First-principles data

compound; symmetry; case; functional; magnetic moment of Sc [μB]; relaxation volume [Å³]; shortest Sc-Zr distance [Å]
Zr; P6₃/mmc, hexagonal; Sc substitutional (Sc_Zr); DFT-r2SCAN; 0; 0.0; 3.19